AsI2Sr2Tl (#187), +2.25% biaxial strain in the (0001) plane by GW (G0W0 from PBEsol) -> calculated bandgap energy 1.1 eV
CdMgSSe (#8) by HSE06@PBE -> calculated bandgap energy 2.5 eV